compound & symmetry & system & theory & remark & result \\
\hline
Cd$_5$OS$_4$ & #119 & - & PBEsol & doubtful: it relaxed to a cell whose proportions differ from the given one's by over 8% & theoretical maximum gap around the Fermi energy 0.646 eV; theoretical gap between the highest occupied and lowest unoccupied levels 0.646 eV \\
LaAu$_2$ZnGa & #119 & Ag dopant on an Au site, 1 in 10 & r²SCAN+rVV10 & doubtful: it includes the strain energy of another functional's geometry & ΔE$_{sub}$ 0.91 eV \\